DFT results

Ga2Al2N3P (R3m), Hg substituting for Al (3-fold site), 1 in 8 by r2SCAN+SOC -> electronic density of states near the Fermi level (within about 0.4 eV) 0.046 states/eV per atom
Mg4Sn3 (Immm, orthorhombic) by DFT (PBEsol) -> bulk modulus B 48 GPa
Sn5Ge11 (Pm), Si substituting for Sn (site 5 of 5), 1 in 10 by DFT (r2SCAN) -> ΔE_sub -0.13 eV
YSc2Al (P4mm), (110) surface, 7.0 Å film by DFT (r2SCAN) -> calculated E_g 0.00 eV